hydroxylated (101) face of α-cristobalite SiO₂ with 4.9 OH nm⁻² present as single silanols, band of the skeletal bend at C bonded to O and Ru (mixed with the skeletal bend at Ru bonded to seven C and O; skeletal bend at CH bonded to two C and Ru; the highest in wavenumber of 3 such; 2 modes per cell) at the reacting site after the step O-H* + RuCpEt(CO)2 → O-Ru(C5H5)(CO)2* + C2H6, in-plane cell area of 1.6 nm²; r2SCAN+rVV10 (remark: the product may have lower forms); contribution of the assigned motion to the band 35 %
amorphous HfO2 with 6.7 F per nm², surface F atom (bonded to Hf; 1.7 Å below the adsorbate-free surface's top heavy atom) beside intact adsorbed PH3, coverage 0.84 per nm²; r2SCAN+rVV10 (remark: one small patch, and a learned potential made the glass; the surface is metastable, as it has a lower form; a bond of the surface opens); F–Hf bond length 1.96 angstrom